First-principles data

[PET-MAD-S 1.6 (machine-learned potential)] Ta2NbMo5 in I4/mmm: c44 = 73.13 GPa, Poisson's ratio (Voigt–Reuss–Hill average) = 0.293, longitudinal sound speed in the polycrystalline material = 4.903 km/s, aggregate shear-wave velocity VS = 2.653 km/s, Debye temperature (elastic) = 346.3 K
[PBEsol] CoMnF₆ in R3̄, #148 (remark: not the ground state): c44 = 50.88 GPa, highest spin magnetic moment among all atomic sites = 2.571 μ_B, Poisson's ratio (Voigt–Reuss–Hill average) = 0.078, longitudinal sound speed in the polycrystalline material = 4.406 km/s, aggregate shear-wave velocity VS = 2.981 km/s, Debye temperature (elastic) = 422.1 K
[PET-MAD-S 1.6+D3(BJ) (machine-learned potential)] beta-InSe, relaxed from P63/mmc: c44 = 8.49 GPa, Poisson's ratio (Voigt–Reuss–Hill average) = 0.278
[MACE-MPA-0 (machine-learned potential)] V4C3O in R-3m: c44 = 112.4 GPa, Poisson's ratio (Voigt–Reuss–Hill average) = 0.289, longitudinal sound speed in the polycrystalline material = 8.883 km/s, aggregate shear-wave velocity VS = 4.837 km/s, Debye temperature (elastic) = 747.4 K
[MACE-MPA-0 (machine-learned potential)] SnAu2InBi in P3m1: c44 = 2.51 GPa, Poisson's ratio (Voigt–Reuss–Hill average) = 0.417, longitudinal sound speed in the polycrystalline material = 2.198 km/s, aggregate shear-wave velocity VS = 0.827 km/s, Debye temperature (elastic) = 90.73 K
[PET-OMat-S (machine-learned potential)] NiPtZr₃Hf₃ in R3, #146: c44 = 47.40 GPa, Poisson's ratio (Voigt–Reuss–Hill average) = 0.399, longitudinal sound speed in the polycrystalline material = 3.683 km/s, aggregate shear-wave velocity VS = 1.512 km/s, Debye temperature (elastic) = 188.7 K
[LDA] ordered GeS₀.₅Se₀.₅ in P4/mmm, #123: c44 = 35.57 GPa, Poisson's ratio (Voigt–Reuss–Hill average) = 0.200, longitudinal sound speed in the polycrystalline material = 5.199 km/s, aggregate shear-wave velocity VS = 3.183 km/s, Debye temperature (elastic) = 386.6 K
[PET-OMat-S (machine-learned potential)] PdNiCo₂ in P4/nmm, #129: c44 = 115.6 GPa, Poisson's ratio (Voigt–Reuss–Hill average) = 0.294, longitudinal sound speed in the polycrystalline material = 5.470 km/s, aggregate shear-wave velocity VS = 2.953 km/s, Debye temperature (elastic) = 428.1 K
[CHGNet 0.3.0 (machine-learned potential)] Ti3NbRu3Co in P4mm: c44 = 4.21 GPa, Poisson's ratio (Voigt–Reuss–Hill average) = 0.470, longitudinal sound speed in the polycrystalline material = 4.839 km/s, aggregate shear-wave velocity VS = 1.145 km/s, Debye temperature (elastic) = 158.9 K
[SevenNet-l3i5 (machine-learned potential)] MnAgTe₂ in R3m, #160 (remark: not the ground state): c44 = 11.24 GPa, Poisson's ratio (Voigt–Reuss–Hill average) = 0.384, longitudinal sound speed in the polycrystalline material = 3.204 km/s, aggregate shear-wave velocity VS = 1.389 km/s, Debye temperature (elastic) = 154.6 K
[MACE-MPA-0 (machine-learned potential)] Sn₄Ti₇ in R3̄m, #166: c44 = 26.96 GPa, Poisson's ratio (Voigt–Reuss–Hill average) = 0.385, longitudinal sound speed in the polycrystalline material = 4.613 km/s, aggregate shear-wave velocity VS = 1.992 km/s, Debye temperature (elastic) = 251.3 K
[SevenNet-l3i5 (machine-learned potential)] InTaNbC in P3̄m1, #164, cell parameters taken from NbVInC: c44 = 87.09 GPa, Poisson's ratio (Voigt–Reuss–Hill average) = 0.348, longitudinal sound speed in the polycrystalline material = 5.325 km/s, aggregate shear-wave velocity VS = 2.574 km/s, Debye temperature (elastic) = 350.1 K
[PET-MAD-S 1.6+D3(BJ) (machine-learned potential)] InKF₃ in R3, #146: c44 = 9.83 GPa, Poisson's ratio (Voigt–Reuss–Hill average) = 0.370, longitudinal sound speed in the polycrystalline material = 3.392 km/s, aggregate shear-wave velocity VS = 1.541 km/s, Debye temperature (elastic) = 194.5 K
[PET-OMat-S (machine-learned potential)] HfV3Cd2C2 in P3m1: c44 = 54.70 GPa, Poisson's ratio (Voigt–Reuss–Hill average) = 0.273, longitudinal sound speed in the polycrystalline material = 4.976 km/s, aggregate shear-wave velocity VS = 2.782 km/s, Debye temperature (elastic) = 377.5 K
[SevenNet-l3i5 (machine-learned potential)] CdHg2Zn2S5 in R3m: c44 = 14.71 GPa, Poisson's ratio (Voigt–Reuss–Hill average) = 0.362, longitudinal sound speed in the polycrystalline material = 3.761 km/s, aggregate shear-wave velocity VS = 1.748 km/s, Debye temperature (elastic) = 203.0 K
[MACE-MPA-0 (machine-learned potential)] GaHfS₂ in R3̄m, #166: c44 = 5.89 GPa, Poisson's ratio (Voigt–Reuss–Hill average) = 0.217
[HSE06] gillespite-type CrSrSi₄O₁₀: c44 = 21.50 GPa, highest spin magnetic moment among all atomic sites = 3.242 μ_B, Poisson's ratio (Voigt–Reuss–Hill average) = 0.325, longitudinal sound speed in the polycrystalline material = 6.828 km/s, aggregate shear-wave velocity VS = 3.479 km/s, Debye temperature (elastic) = 485.1 K
[PET-OMat-S (machine-learned potential)] Ga₂PdIr₂MnTi₂ in P4̄m2, #115: c44 = 104.1 GPa, Poisson's ratio (Voigt–Reuss–Hill average) = 0.334, longitudinal sound speed in the polycrystalline material = 5.023 km/s, aggregate shear-wave velocity VS = 2.510 km/s, Debye temperature (elastic) = 346.0 K
[PET-MAD-S 1.6 (machine-learned potential)] AlB₂N₂P in P3m1, #156: c44 = 141.6 GPa, Poisson's ratio (Voigt–Reuss–Hill average) = 0.230, Vickers hardness predicted by an empirical model = 21.13 GPa, longitudinal sound speed in the polycrystalline material = 11.20 km/s, aggregate shear-wave velocity VS = 6.630 km/s, Debye temperature (elastic) = 1038 K
[PET-OMat-S (machine-learned potential)] CuPd₆Pt in P4/mmm, #123: c44 = 69.20 GPa, Poisson's ratio (Voigt–Reuss–Hill average) = 0.379, longitudinal sound speed in the polycrystalline material = 4.312 km/s, aggregate shear-wave velocity VS = 1.903 km/s, Debye temperature (elastic) = 259.8 K
[PET-MAD-S 1.6 (machine-learned potential)] ordered InAs₀.₄Sb₀.₆ in R3m, #160: c44 = 18.88 GPa, Poisson's ratio (Voigt–Reuss–Hill average) = 0.305, Vickers hardness predicted by an empirical model = 3.216 GPa, longitudinal sound speed in the polycrystalline material = 3.679 km/s, aggregate shear-wave velocity VS = 1.949 km/s, Debye temperature (elastic) = 203.7 K
[GFN1-xTB (tight binding)] Al₆PAs₅ in R3, #146: c44 = 24.13 GPa, Poisson's ratio (Voigt–Reuss–Hill average) = 0.308, Vickers hardness predicted by an empirical model = 4.492 GPa, longitudinal sound speed in the polycrystalline material = 5.425 km/s, aggregate shear-wave velocity VS = 2.859 km/s, Debye temperature (elastic) = 341.8 K
[PET-MAD-S 1.6 (machine-learned potential)] SnCa₄Te₅ in I4/mmm, #139: c44 = 19.09 GPa, Poisson's ratio (Voigt–Reuss–Hill average) = 0.239, longitudinal sound speed in the polycrystalline material = 4.015 km/s, aggregate shear-wave velocity VS = 2.353 km/s, Debye temperature (elastic) = 243.3 K
[MACE-MPA-0 (machine-learned potential)] In₂Co₂Ir₂ZrHf in P4̄m2, #115: c44 = 95.29 GPa, Poisson's ratio (Voigt–Reuss–Hill average) = 0.372, longitudinal sound speed in the polycrystalline material = 4.317 km/s, aggregate shear-wave velocity VS = 1.947 km/s, Debye temperature (elastic) = 256.9 K
[SevenNet-l3i5 (machine-learned potential)] Mg2Co2Sn in P4/mbm: c44 = 35.65 GPa, Poisson's ratio (Voigt–Reuss–Hill average) = 0.366, longitudinal sound speed in the polycrystalline material = 4.316 km/s, aggregate shear-wave velocity VS = 1.984 km/s, Debye temperature (elastic) = 261.7 K
[PBEsol] Al₃B₃P₄As₂ in P3m1, #156: c44 = 48.61 GPa, Poisson's ratio (Voigt–Reuss–Hill average) = 0.253, Vickers hardness predicted by an empirical model = 9.061 GPa, longitudinal sound speed in the polycrystalline material = 7.476 km/s, aggregate shear-wave velocity VS = 4.301 km/s, Debye temperature (elastic) = 558.4 K
[PET-OMat-S (machine-learned potential)] CoRu2Ni in P4/mmm: c44 = 178.6 GPa, Poisson's ratio (Voigt–Reuss–Hill average) = 0.284, longitudinal sound speed in the polycrystalline material = 6.061 km/s, aggregate shear-wave velocity VS = 3.330 km/s, Debye temperature (elastic) = 479.3 K
[HSE06] CuPdSc₂ in Fm3̄m, #225: c44 = 41.16 GPa, Poisson's ratio (Voigt–Reuss–Hill average) = 0.331, longitudinal sound speed in the polycrystalline material = 5.057 km/s, aggregate shear-wave velocity VS = 2.544 km/s, Debye temperature (elastic) = 325.8 K
[PET-OMAD-S (machine-learned potential)] YMg₄Se₅ in I4/mmm, #139: c44 = 28.04 GPa, Poisson's ratio (Voigt–Reuss–Hill average) = 0.244, longitudinal sound speed in the polycrystalline material = 4.927 km/s, aggregate shear-wave velocity VS = 2.865 km/s, Debye temperature (elastic) = 341.5 K
[PET-OMat-S (machine-learned potential)] GaInPt₄Hf₄Sb₂ in I4̄, #82: c44 = 68.64 GPa, Poisson's ratio (Voigt–Reuss–Hill average) = 0.307, longitudinal sound speed in the polycrystalline material = 4.178 km/s, aggregate shear-wave velocity VS = 2.207 km/s, Debye temperature (elastic) = 265.5 K
[PET-OMat-S (machine-learned potential)] Zn₃Pt₁₂Cr in P4/mmm, #123: c44 = 88.33 GPa, Poisson's ratio (Voigt–Reuss–Hill average) = 0.325, longitudinal sound speed in the polycrystalline material = 3.834 km/s, aggregate shear-wave velocity VS = 1.952 km/s, Debye temperature (elastic) = 263.9 K
[HSE06] VRu3 in Pm-3m: c44 = 207.4 GPa, Poisson's ratio (Voigt–Reuss–Hill average) = 0.279, longitudinal sound speed in the polycrystalline material = 6.989 km/s, aggregate shear-wave velocity VS = 3.868 km/s, Debye temperature (elastic) = 543.1 K